First-principles data

Ba2Ag3In (space group Cm, No. 8) | r2SCAN | number of 5p electrons per indium atom in filled states: 3.0 | indium 5p band centre (filled states only, Fermi level at zero): -1.57 eV
NaEuCu2F8 (space group I422, No. 97) | r²SCAN+U | number of 5d electrons per europium atom in filled states: 0.9 | band center ε_5d − E_VBM of occupied Eu states: -3.51 eV | number of 4f electrons per europium atom in filled states: 6.1 | band center ε_4f − E_VBM of occupied Eu states: -0.54 eV | number of 3d electrons per copper atom in filled states: 9.1 | band center ε_3d − E_VBM of occupied Cu states: -2.79 eV
BaAl2Ge2 (space group I4/mmm, No. 139) | r2SCAN | number of 4p electrons per germanium atom in filled states: 3.5 | germanium 4p band centre (filled states only, Fermi level at zero): -2.60 eV
Ba3Gd4O9 (space group R32, No. 155) | r2SCAN | number of 5p electrons per barium atom in filled states: 5.9 | band center ε_5p − E_VBM of occupied Ba states: -11.07 eV | number of 5d electrons per gadolinium atom in filled states: 1.3 | band center ε_5d − E_VBM of occupied Gd states: -1.93 eV | number of 4f electrons per gadolinium atom in filled states: 7.1 | band center ε_4f − E_VBM of occupied Gd states: -1.89 eV